* (110) surface of silicon with every outermost atom terminated by a single hydrogen atom, etch step H2O2(g) → H2O (near the surface, with no covalent bond to it) + O (on the site's own Si and its neighbour Si), with the surface's Si-Si parted (the first reaction of H2O2 near the Si-Si back bond of (*Si)(*SiH)SiF2; once the site has reacted with 1 HF), lateral cell size: 1.25 nm²: HSE06-D3(BJ)//r²SCAN+rVV10 (remark: its k-points omit Γ, so the gap may be too wide) computed gap between the highest occupied and lowest unoccupied levels of the thin slab before reaction, including surface states 2.49 eV, highest occupied level of the slab relative to the vacuum level before reaction -5.75 eV, LUMO level of the slab before the etch step (E_vac = 0) -3.26 eV, computed electronic gap of the thin slab model at the TS geometry, counting surface states 1.96 eV, computed thin-slab band gap including surface states with the products adsorbed 2.49 eV
* Rh(hfac)(ads) + O(ads) → Rh(ads) + CF3C(O)2CHC(CF3)O(ads) on Rh(100), hfac: hexafluoroacetylacetonate: r²SCAN+rVV10//rev-vdW-DF2 (remark: this method puts whole depositions too far uphill; a bond is so stretched that an adsorbate may be little more than its pieces) energy change of the surface reaction, each species adsorbed on its own 0.69 eV